Simulation summary

r2SCAN+rVV10 gives wurtzite GaN with Y on 33.3% of the cation sites ((0001) film at -3% biaxial strain, one quasi-random Ga32Y16N48 cell) a volume per cation site of 25.72 Å^3, a c/a lattice parameter ratio of 1.659, an average internal parameter u of 0.3755 and a mean in-plane stress (tensile positive) of -7.1 GPa.
r2SCAN+rVV10 gives Mg-substituted m-phase HfO2 (P21/c) with a Mg cation fraction of 6.25% and a compensating O-vacancy fraction of 3.12% (on a (111) polar-phase template at 0% epitaxial strain, in its own energetically favored orientation, one Hf30Mg2O62 quasirandom configuration) (remark: the monoclinic phase is strongly distorted) a volume per cation site of 34.53 Å^3 and a mean in-plane stress (tensile positive) of 3.2 GPa.
r2SCAN+rVV10 predicts that polar orthorhombic ZrO2 (space group Pca2_1) with 3.12% of the cations replaced by Al and 1.56% of the anions replaced by F (cell relaxed to zero stress, single Zr31AlO63F SQS, lowest-energy polarization inversion path found with no imposed uniformity, 32 f.u.) has a cell volume per cation at the saddle point of 33.88 Å^3 and a calculated energy gap (at the transition state) of 4.59 eV.
r2SCAN+rVV10 predicts that Hf0.5Zr0.5O2 in the tetragonal P42/nmc phase (on a (111) polar-phase template at -3% epitaxial strain, in its own energetically favored orientation, one Hf16Zr16O64 quasirandom configuration) (remark: the tetragonal cell is distorted, and is tetragonal only on average) has a volume per cation site of 34.77 Å^3 and a mean in-plane stress (tensile positive) of 2.7 GPa.
r2SCAN+rVV10 gives zinc- and titanium-codoped wurtzite GaN, with 8.33% and 8.33% of cation sites occupied, respectively ((0001) film, equibiaxial strain 0%, one SQS realization, cell contents Ga40Zn4Ti4N48) a volume per cation site of 22.88 Å^3, a c/a lattice parameter ratio of 1.619, an average internal parameter u of 0.3781 and a mean in-plane stress (tensile positive) of 0.0 GPa.
r2SCAN+rVV10 gives wurtzite ZnO doped with 33.3% Mg on the cation sites (σ = 0, Zn32Mg16O48 SQS (one configuration), homogeneous P reversal, wurtzite → h-BN-like → inverted wurtzite) a cell volume per cation at the saddle point of 22.54 Å^3, a c/a ratio at the transition state of 1.334 and a calculated energy gap (at the transition state) of 2.11 eV.
r2SCAN+rVV10 gives (Gd, Si)-codoped Hf0.5Zr0.5O2 in the antipolar Pbca structure (12.5% and 6.25% cation substitution, respectively, with compensating vacancies at 3.12% of O sites) (cell and ions relaxed to zero stress, single Hf13Zr13Gd4Si2O62 SQS cell) a volume per cation site of 33.78 Å^3.
r2SCAN+rVV10 gives the polar Pca2₁ phase of HfO2 with 12.5 cat.% Sc and compensating vacancies on 3.12% of O sites (cell relaxed to zero stress, single Hf28Sc4O62 SQS, lowest-energy polarization inversion path found with no imposed uniformity, 32 f.u.) a cell volume per cation at the saddle point of 32.75 Å^3 and a calculated energy gap (at the transition state) of 4.79 eV.
r2SCAN+rVV10 predicts that polar o-Hf0.5Zr0.5O2 with 12.5% of the cations replaced by Ce ((001) film, equibiaxial strain 0%, one SQS realization, cell contents Hf14Zr14Ce4O64) has a volume per cation site of 34.50 Å^3, a mean polar off-site displacement of the anion sublattice from fluorite of 0.266 Å and a mean in-plane stress (tensile positive) of 0.0 GPa.
r2SCAN+rVV10 predicts that polar orthorhombic Hf0.5Zr0.5O2 (space group Pca2_1) with 3.12% of the cations replaced by Ga and 1.56% of the anions replaced by F (cell relaxed to zero stress, single Zr16Hf15GaO63F SQS, lowest-energy polarization inversion path found with no imposed uniformity, 32 f.u.) has a cell volume per cation at the saddle point of 33.53 Å^3 and a calculated energy gap (at the transition state) of 4.73 eV.
r2SCAN+rVV10 predicts that wurtzite AlN doped with 83.3% Ga on the cation sites (cell and ions relaxed to zero stress, single Ga40Al8N48 SQS cell) has a volume per cation site of 22.30 Å^3, a c/a lattice parameter ratio of 1.626 and an average internal parameter u of 0.3772.
r2SCAN+rVV10 gives HfO2 in the antipolar Pbca structure with a cation-site Si doping level of 3.12% (cell and ions relaxed to zero stress, single Hf31SiO64 SQS cell) a volume per cation site of 32.68 Å^3.
r2SCAN+rVV10 predicts that wurtzite GaN ((0001) film at 0% biaxial strain) has a volume per cation site of 22.61 Å^3, a c/a lattice parameter ratio of 1.629, an average internal parameter u of 0.3767 and a mean in-plane stress (tensile positive) of 0.0 GPa.
r2SCAN+rVV10 gives tetragonal HfO2 in P42/nmc with Y at 6.25% and Ti at 3.12% of the cation sites and O vacancies at 1.56% of the O sites for charge neutrality (cell and ions relaxed to zero stress, single Hf29Y2TiO63 SQS cell) a volume per cation site of 33.08 Å^3.
r2SCAN+rVV10 gives Sc-substituted AlN in the layered hexagonal phase, kept flat, with Sc at 4.17% cation-site occupancy (cell and ions relaxed to zero stress, single Al46Sc2N48 SQS cell) a volume per cation site of 19.67 Å^3 and a c/a lattice parameter ratio of 1.255.
r2SCAN+rVV10 gives zinc blende Zn0.67Mg0.33O with uncompensated vacancies on 2.08% of the O sites (cell and ions relaxed to zero stress, single Zn32Mg16O47 SQS cell) a volume per cation site of 23.19 Å^3.
r2SCAN+rVV10 predicts that centrosymmetric orthorhombic (Pbcn) HfO2 with Ca dopants on 3.12% of the metal sites and dopant-compensating vacancies on 1.56% of the O sites (on a (111) polar-phase template at +3% epitaxial strain, in its own energetically favored orientation, one Hf31CaO63 quasirandom configuration) has a volume per cation site of 36.12 Å^3 and a mean in-plane stress (tensile positive) of 4.1 GPa.
r2SCAN+rVV10 predicts that B3-type GaN with cation-site occupancies of 16.7% Mg and 8.33% Nb (cell and ions relaxed to zero stress, single Ga36Mg8Nb4N48 SQS cell) has a volume per cation site of 23.63 Å^3.
r2SCAN+rVV10 gives Ga-substituted Al0.75Sc0.25N in the layered hexagonal phase, kept flat, with Ga at 16.7% cation-site occupancy (epitaxially strained to the (0001) plane of the wurtzite phase at 0% biaxial strain, single Al28Sc12Ga8N48 SQS) a volume per cation site of 20.57 Å^3, a c/a lattice parameter ratio of 1.413 and a mean in-plane stress (tensile positive) of -26.9 GPa.
r2SCAN+rVV10 predicts that polar orthorhombic (Pca21) HfO2 with Y on 6.25% of the cation sites and Nb on 6.25% of the cation sites (stress-free, one quasi-random Hf28Y2Nb2O64 cell, uniform polarization reversal through the tetragonal structure) has a cell volume per cation at the saddle point of 33.53 Å^3 and a calculated energy gap (at the transition state) of 3.72 eV.
r2SCAN+rVV10 predicts that Pca21-phase Hf0.5Zr0.5O2 with yttrium on 6.25% of its cation sites, 1.56% of its O sites vacant to compensate and a further 3.12% vacant without compensation (0 GPa, one Hf15Zr15Y2O61 quasirandom supercell, spatially uniform +P to −P switching, cross-plane oxygen motion through Pbcm) has a cell volume per cation at the saddle point of 32.70 Å^3 and a calculated energy gap (at the transition state) of 1.02 eV.
r2SCAN+rVV10 predicts that chromium-doped tetragonal Hf0.5Zr0.5O2 (space group P42/nmc) with Cr on 12.5% of its cation sites and compensating vacancies on 3.12% of its O sites (cell and ions relaxed to zero stress, single Hf14Zr14Cr4O62 SQS cell) (remark: the tetragonal cell is distorted, and is tetragonal only on average) has a volume per cation site of 32.75 Å^3 and a N↑ − N↓ spin moment per cell, starting from parallel spins of 12 μB.
r2SCAN+rVV10 predicts that wurtzite AlN doped with 16.7% Sc on the cation sites (ε = -3% (biaxial), (0001) film, Al40Sc8N48 SQS supercell, collective wurtzite-to-wurtzite inversion via the layered-hexagonal geometry) has a cell volume per cation at the saddle point of 19.05 Å^3, a c/a ratio at the transition state of 1.499 and a calculated energy gap (at the transition state) of 2.59 eV.
r2SCAN+rVV10 predicts that Y,Ta:HfO2, orthorhombic Pbcn, 3.12% Y + 3.12% Ta on cation sites (cell and ions relaxed to zero stress, single Hf30YTaO64 SQS cell) has a volume per cation site of 36.53 Å^3.